Q: What does HISS give for intermetallic LiCuAg₃Zn₄ (Imm2) (+1.5% biaxial strain parallel to (010), zero out-of-plane strain)?
A: The computed E_g is 0.0 eV.

Task: estimate the LDA result for VCuTe2 (P21/m) (spins 90° spiral).
Answer: maximum atom-resolved spin moment 1.326 μB and energy relative to the ferromagnetically initialized solution 3.112 meV per V atom

Q: What does HSE06 give for intermetallic ZrPt₆Ag (P4/mmm) (ε_biax = -1.2% in the (001) plane)?
A: The DOS within ~0.2 eV of E_F is 0.578 states/eV per atom.

Q: What does r2SCAN give for intermetallic Ni₂In (Pnma) (under uniaxial strain of +1.5% in the [001] direction, other dimensions fixed)?
A: The DOS within ~0.4 eV of E_F is 0.767 states/eV per atom, the E_strain is 2.152 meV/atom and the σ_uniaxial (tensile > 0) is 3.562 GPa.

Q: What does PBEsol give for BaLaCuS3 (Cmcm)?
A: The harmonic mean of the directional hole effective masses is 0.690 mₑ.

Task: estimate the HSE06 result for KHg4Bi3 (P4/mmm) (-3% biaxial strain in the (001) plane).
Answer: computed E_g 0.0 eV

Task: estimate the PBEsol result for intermetallic V₅Ir (Cmmm).
Answer: reflectance (589 nm) 61.61 %, refractive index n (λ = 589 nm) 3.490 and refractive index n (λ = 193 nm) 1.052

Q: What does r2SCAN give for intermetallic PtAgCu₂ (P2/m) (remark: doubtful: it includes the strain energy of another functional's geometry)?
A: The E_form is 0.0 eV/atom.